Calculated properties

When monoclinic BeSb₂ (space group No. 15) is calculated with r2SCAN+rVV10, the volume is 26 Å³/atom.
We ran r2SCAN+rVV10 on KGa3Br8 (space group C2/m) and found that its volume is 34 Å³/atom.
We ran r2SCAN on tetragonal Ca₂ZnIn (space group No. 123) and found that its volume is 26 Å³/atom.
We ran r2SCAN+rVV10 on triclinic C₁₅H₁₂ClFN₂O₅ (space group No. 2) and found that its volume is 10 Å³/atom.
We ran r2SCAN+rVV10 on rhombohedral KGdNb₆Cl₁₈ (space group No. 146) and found that its volume is 24 Å³/atom.
We ran r2SCAN+rVV10 on trigonal Cs₃TlMg₂I₈ (space group No. 164) and found that its volume is 48 Å³/atom.
We ran r2SCAN on cubic Nb₃Fe (space group No. 223) and found that its volume is 17 Å³/atom.
We ran r2SCAN on BaPt2Ga4 (space group Immm) and found that its volume is 19 Å³/atom.
We ran r2SCAN on tetragonal Sc₆CoRu (space group No. 139) and found that its volume is 21 Å³/atom.
We ran r2SCAN on Sr2Ir2O7 (space group Imma) and found that its volume is 13 Å³/atom.
We ran r2SCAN on tetragonal Sc₂MgZrO (space group No. 123) and found that its volume is 18 Å³/atom.
We ran r2SCAN on rhombohedral Sc₄NiRh₂Ga (space group No. 166) and found that its volume is 17 Å³/atom.
We ran r2SCAN on PaVSiO6 (space group P312) and found that its volume is 11 Å³/atom.
We ran r2SCAN on trigonal CsNaPtF₆ (space group No. 149) and found that its volume is 20 Å³/atom.
We ran r2SCAN+rVV10 on rhombohedral Mn₃CrS₈ (space group No. 166) and found that its volume is 18 Å³/atom.
We ran r2SCAN on orthorhombic Mg₃ZnIn₃ (space group No. 65) and found that its volume is 22 Å³/atom.